hydroxylated α-cristobalite SiO2(101) with 4.9 single silanols per nm², reaction O-TaCl4* + SiH4 → O-TaHCl3* + SiH3Cl (ligand swap with a co-reactant; following O-H* + TaCl5 → O-TaCl4* + HCl; the grafted Ta is bonded to one O and one OH of the surface), slab model with a 1.63 nm² lateral cell
functional: ωB97M-V//r²SCAN+rVV10
remark: not checked against measurements
adsorption energy before reaction (negative if bound): -0.30 eV
ΔE_rxn from the separated reactants to the separated products: 0.54 eV
reaction energy ΔE, separated reactants → separated products, at the most favorable site found: 0.41 eV
E_rxn with the gaseous product still adsorbed, relative to the separated reactants: 0.16 eV
energy required to desorb the gaseous product: 0.38 eV

an O vacancy holding two H in amorphous In-Ga-Zn oxide (In:Ga:Zn = 1:1:2), 8 sampled sites that can trap electrons, Fermi level at the conduction band minimum
functional: HISS
remark: a learned potential made the glass; not checked against measurements
fraction of sites with stable charge state 0: 50 %
fraction of sites with stable charge state +2: 50 %

amorphous Ir65Al35, melt-quenched, atoms at rest
functional: PBEsol + Kubo-Greenwood
remark: the same calculation in r2SCAN missed its lab check on glasses; a learned potential made the glass
ρ0: 169 μΩ cm

CsCl-type RuSi(110) with one adsorbed Cl atom per cell, 96 Å² surface cell
functional: LAK + Boltzmann transport
remark: the same calculation in r2SCAN missed its lab check on pure metals; a wider cell would probably scatter more
fraction of drift momentum lost in surface scattering, 1 - p (0 if specular): 0.320
resistivity size-effect coefficient per surface, Δρ × t, thick-film limit, average over current directions: 10.36 μΩ cm nm
Δρ·d per surface, thick-film limit, I ∥ [001]: 5.91 μΩ cm nm
Δρ·d per surface, thick-film limit, I ∥ [1-10]: 14.90 μΩ cm nm
effective diffuse-scattering area per defect: 2.8 Å²
resistivity-thickness product increment from surface defects, per unit areal density (1 nm⁻²), referenced to the clean surface: 0.91 μΩ cm nm

elemental ruthenium in P63/mmc, vacancy-assisted Ag migration, occupying the Ru lattice site, associated with a missing Ru atom
functional: r2SCAN
remark: not checked against measurements
Em in the (001) plane: 2.32 eV
upper limit on the migration energy for diffusion in all three dimensions: 2.35 eV
maximum saddle-point energy of the dopant-moving jumps, with the lowest dopant–vacancy pair as zero: 1.39 eV
vacancy–solute binding energy, positive for attraction: 0.43 eV

isolated Al⁰–Rb⁰ atom pair, spin treatment: unrestricted, state: lowest found
functional: scalar-relativistic r²SCAN
total spin squared ⟨S²⟩ at an interatomic distance of 1.1 Å: 2.02
total spin squared ⟨S²⟩ at an interatomic distance of 1.2 Å: 2.03
total spin squared ⟨S²⟩ at an interatomic distance of 1.3 Å: 2.03
total spin squared ⟨S²⟩ at an interatomic distance of 1.4 Å: 2.03
total spin squared ⟨S²⟩ at an interatomic distance of 1.5 Å: 2.04
total spin squared ⟨S²⟩ at an interatomic distance of 1.6 Å: 2.04

m-zirconium(IV) oxide, Ru_Zr center, spin magnetic moments of 0 and 1 μB in charge states -2 and -3, respectively
functional: HISS
remark: a lower electronic state was found; one charge is never the lowest (negative U); one vibration describes it poorly; the host also self-traps holes; such values missed their lab check
PL FWHM (0 K, hole capture, initial charge -3): 0.44 eV

wurtzite gallium mononitride, Be_Ga center, -1 charge state, 1 × 10²⁰ defects per cm³, excluding scattering by free carriers, isotropic average
functional: HSE06 (partly with r²SCAN force constants) + T-matrix and Boltzmann transport
remark: the same calculation in r2SCAN missed its lab check on dopants that give free carriers; the defect's scattering is probably a little low
phonon thermal conductivity degradation (T = 300 K): 32 %
Δ(1/κ) at 300 K: 2.0 m K/kW

amorphous In-Ga-Zn oxide (In:Ga:Zn = 2:1:1), O atom (bonded to 2 In and 1 Ga; 3.12 Å from the defect) at interstitial H (charge -1; as a hydroxyl; nearest metals Zn at 2.5 Å, Ga at 2.8 Å, In at 2.8 Å, In at 3.0 Å and In at 3.0 Å)
functional: LAK on r²SCAN geometries
remark: such values missed their lab check; a learned potential made the glass; it may ionize in a larger cell; metals trap two of the electrons, and in HSE06 such forms are almost never as stable as charge +1
C_Q (e²qQ/h) of ¹⁷O: 4.73 MHz

reaction SiOCH(CH2N(CH3)2)(CH3)* → dmap* + Si* on Si-terminated NiSi2(111), dmap: 1-dimethylamino-2-propoxide
functional: rev-vdW-DF2
remark: not checked against measurements
reaction energy for separately adsorbed reactants and products: -0.59 eV

elemental silicon in Fd-3m, pure shear stress on the (111) plane in the [11-2] direction
functional: RPBE
remark: not checked against measurements
shear strain (engineering) at peak stress: 28 %

wurtzite Al0.67Sc0.33N with Mg on 4.17% of the cation sites and O on 4.17% of the anion sites, stress-free, one quasi-random Al30Sc16Mg2N46O2 cell
functional: LDA
√(C33^D/ρ): 8.38 km s⁻¹

[Ni(NH3)4(H2O)2]²⁺ dissolved in water, six-coordinate octahedral, total spin 1
functional: ωB97M-V/SMD//B3LYP-D4 with no outer waters
IAO net charge q(Ni): 1.33 e
average intrinsic atomic orbital (IAO) charge per ammonia ligand: 0.13 e
average intrinsic atomic orbital (IAO) charge per coordinated water molecule: 0.08 e
IAO charge on the most positive H: 0.427 e
unpaired spin population on the Ni atom: 1.73

gaseous CoCl2(NH2), name: amidodichlorocobalt
functional: B2GP-PLYP-D3(BJ)//ωB97X-D3(BJ)
remark: the triplet is spin-contaminated, so the true gap may differ much; an electronic state is unsure
spin-state splitting E_triplet − E_quintet (no ZPE): 0.07 eV

gas-phase dissociation SiBr(NMe2)⁻ → Si(NMe2) + Br⁻
functional: ωB97M-V//ωB97X-D3(BJ)
remark: not checked against measurements
D(0 K): 0.93 eV

clean Mo(110), reaction Mo(MeCp)(CO)2(NO) → O* + C8H7MoNO2* (Mo(MeCp)(CO)2(NO) = dicarbonyl(methylcyclopentadienyl)(nitrosyl)molybdenum) at a full inhibitor layer of acetylacetone (enol) (bound by Hacac → C5H7O2* + ½ H2; 3.3 per nm²), 1.54 nm² of surface per supercell
functional: rev-vdW-DF2//r²SCAN+rVV10
remark: not checked against measurements; a higher saddle may lie on the way; the inhibitors move aside, over an unknown barrier
ΔETS (vs. separated reactants): 1.95 eV
Ea from the adsorbed state: 2.49 eV
shift of the transition-state energy by the inhibitor, inhibited less uninhibited surface, each at its best site: 8.10 eV